DFT results

With PBEsol on r²SCAN geometries, we obtain for the recoil ejection of F from the surface of initially bare Si(100), with buckled dimers (p(2×2)), then modified (added HF: 3.4 per nm²) (kick along the outward normal to the F atom, which has 1 F-Si bond to the surface and is outermost, 1.18 nm² cell at 0 K) (remark: the same calculation in r2SCAN missed its lab check on differences between elements' cohesive energies) an energy required to fully detach neutral F without re-optimisation of any atomic positions of 6.17 eV.